First-principles data

Compound & Space group & Case & Functional & Remark & Result \\
\hline
CaO2 & Pna21, orthorhombic & - & r2SCAN & signs depend on the cell's orientation & piezoelectric constant d15 -0.4 pC/N; piezoelectric constant d24 -2.6 pC/N; piezoelectric constant d31 0.6 pC/N; piezoelectric constant d32 0.7 pC/N; piezoelectric constant d33 -2.5 pC/N \\
CrCoS2 & P-4m2, tetragonal & absolute temperature 600 K & r2SCAN+rVV10 & - & force from third-order IFCs as % of that from second-order IFCs at classical thermal displacements 27; four-phonon scattering as a percentage of all scattering of heat-carrying phonons 20; Wigner coherence term as a percentage of total κL 1 \\
RuAlInO6 & P-31c, trigonal & - & r2SCAN & - & average on-site force constant of In 188 N/m; average on-site force constant of Al 275 N/m; average on-site force constant of Ru 605 N/m; average on-site force constant of O 225 N/m \\
BiLa5Te4 & I4/mmm, tetragonal & - & PBEsol + SOC & - & free-carrier plasma frequency 4.1 eV; root-mean-square Fermi velocity 0.60 ×10⁶ m/s; D(EF) including both spins 0.59 per eV per atom; λe-ph 0.32; λtr 0.39; phonon energy ħω where cumulative λtr(ω) reaches λtr/2 10 meV \\
Ba2Sb2O7 & Imma & - & r2SCAN & - & specific heat capacity at constant volume cV (T = 298 K) 0.346 J g⁻¹ K⁻¹ \\
Nb5N6 & P63/mcm, hexagonal & absolute temperature 300 K & r2SCAN & - & force from third-order IFCs as % of that from second-order IFCs at classical thermal displacements 12; four-phonon scattering as a percentage of all scattering of heat-carrying phonons 13; Wigner coherence term as a percentage of total κL 2 \\
Bi2Te2Se & P21/m & - & r2SCAN + SOC & The undoped crystal's own electrons and holes change the coefficient by 10 μV/K or more up to 10¹⁹ per cm³ at 300 K, up to 10²⁰ at 600 K and up to 10²¹ at 900 K, and the second set's often at heavier doping and lower temperature too. Those values, of which some even have their sign reversed, hang on the gap, and on giving electrons and holes the same relaxation time. r2SCAN usually makes a gap too narrow. HSE06 gives these bands a gap of 0.17 eV & undoped Seebeck coefficient at room temperature in the density-of-states scattering model -192 μV/K; undoped Seebeck coefficient at 600 K in the density-of-states scattering model -121 μV/K; undoped Seebeck coefficient at 900 K in the density-of-states scattering model -113 μV/K \\
VSnCrO6 & P42nm, tetragonal & absolute temperature 600 K & r2SCAN+U & - & force from third-order IFCs as % of that from second-order IFCs at classical thermal displacements 19; four-phonon scattering as a percentage of all scattering of heat-carrying phonons 12; Wigner coherence term as a percentage of total κL 24 \\